Simulation summary

Compound & Space group & System & Functional & Remark & Result & experimental value \\
\hline
In0.375Al0.375Ga0.25As/Al0.125Ga0.875As0.1875Sb0.8125 on In0.375Al0.625As(001) & - & - & HSE06 with spin–orbit coupling & - & electron barrier from the first layer into the second 0.422 eV; hole barrier from the first layer into the second -0.894 eV; calculated first layer's gap 1.29 eV; calculated second layer's gap 0.821 eV & - \\
Fm-3m Co2MnSi(110) on Pn-3m SiC2N4(110) & - & - & r²SCAN+rVV10 & this method failed a lab check: work of separation & work of separation 0.416 J/m² & - \\
MnF$_2$(110) deposited on SrCN$_2$(01-12) & - & - & r²SCAN+rVV10 with HSE06 band edges & - & valence offset (film less substrate) -1.44 eV; conduction offset (film less substrate) -1.03 eV & - \\
Pm-3m SrZrO3(110) on R-3m Sr2NBr(10-14) & - & - & r²SCAN+rVV10 with HSE06 band edges & - & valence offset (film less substrate) -2.85 eV; conduction offset (film less substrate) -0.878 eV & - \\
Ga$_5$Tl$_3$O$_{12}$ & Pc, No. 7 & - & r²SCAN+rVV10 & - & shear modulus 45 GPa; Young's modulus 120 GPa & - \\
Fm-3m NaF(100) on R-3m RbLuSe2(11-20), fit 2 & - & - & r²SCAN+rVV10 with HSE06 band edges & - & valence offset (film less substrate) -5.26 eV; conduction offset (film less substrate) 0.917 eV & - \\
W$_3$Mg/a-SiO$_2$ interface & - & - & r2SCAN meta-GGA & a learned potential made the glass & effective work function 3.37 eV; work function of the parted electrode 3.36 eV; unrelaxed work of separation 1.56 J/m² & - \\
Ge(110) covered by BaZrO$_3$(100), lattice match 4 & - & - & r²SCAN+rVV10 & - & work of separation 0.694 J/m²; shortest distance across 1.84 Å; interface dipole -1.14 eV & - \\
NiSi$_2$(111) covered by hexagonal Co(0001) & - & - & r²SCAN+rVV10 & - & work of separation 3.32 J/m²; shortest distance across 2.14 Å; contact potential 0.380 eV & - \\
WNb$_2$B$_2$ & P4/mbm, No. 127 & partner: Cu(001), face: (0 0 1) & r2SCAN meta-GGA & - & work of adhesion to Cu(001) by r2SCAN 3.72 J/m² & - \\
LaErIr2 & P4/mmm & (111) surface & GGA-PBEsol & - & work function 3.08 eV & - \\
BaO(100) covered by Na$_2$O(110), lattice match 2 & - & - & r²SCAN+rVV10 & - & work of separation 0.494 J/m²; shortest distance across 2.36 Å; interface dipole 0.286 eV & - \\
Mg$_2$Sn(110) covered by LiBr(110) & - & - & r²SCAN+rVV10 & - & work of separation 0.413 J/m²; shortest distance across 2.65 Å; interface dipole -1.04 eV & - \\
Fm-3m Al(110) on P-31m Li2ZrF6(10-10) & - & - & r²SCAN+rVV10 & - & shortest distance across 2.72 Å; interface dipole 0.608 eV & - \\
cubic ZnS(110) deposited on BaSrTi$_2$O$_6$(100) [perovskite (110)] & - & - & r²SCAN+rVV10 with HSE06 band edges & - & valence offset (film less substrate) 2.10 eV; conduction offset (film less substrate) 2.20 eV & - \\
SiO$_2$(100) (P4$_1$2$_1$2) deposited on SiGe(110) & - & - & r²SCAN+rVV10 with HSE06 band edges & - & valence offset (film less substrate) -4.04 eV; conduction offset (film less substrate) 2.51 eV & - \\
epsilon-NiIn & P6/mmm & - & r2SCAN meta-GGA & - & volume 17.0 Å³ per atom & - \\
KCl(100) covered by rock-salt NbN(100) & - & - & r²SCAN+rVV10 & this method failed a lab check: work of separation & work of separation 0.499 J/m² & - \\
trigonal GeO$_2$(10-11) deposited on Na$_2$HgO$_2$(001) & - & - & r²SCAN+rVV10 with HSE06 band edges & - & valence offset (film less substrate) -1.32 eV; conduction offset (film less substrate) 1.33 eV & - \\
AlInN$_2$(010) [wurtzite (10-10)] covered by Ru(10-11) & - & - & r²SCAN+rVV10 & - & shortest distance across 2.24 Å; interface dipole 1.04 eV & - \\
Li$_4$Zn$_3$Si$_2$O$_{10}$ & C222$_1$, No. 20 & - & r2SCAN meta-GGA & - & formation energy -2.16 eV per atom & - \\
Fm-3m Pt(110) on P63mc GaN(11-20), fit 2 & - & - & r²SCAN+rVV10 with HSE06 band edges & this method failed a lab check: a barrier's change between two metals on one substrate & electron barrier 1.46 eV; hole barrier 1.74 eV & Pt on GaN: Schottky barrier for electrons 1.1 eV ((0001) face, n-type, chemically cleaned, air-exposed, I-V), Schottky barrier for holes 1.4 eV (p-type, chemically cleaned, air-exposed, SXPS) \\
V5CuB6 & Amm2 & - & r2SCAN meta-GGA & - & shear modulus 207 GPa; Young's modulus 493 GPa & - \\
zinc-blende BN(110) covered by Co$_2$FeAl(111) & - & - & r²SCAN+rVV10 & - & shortest distance across 1.97 Å; interface dipole -1.07 eV & - \\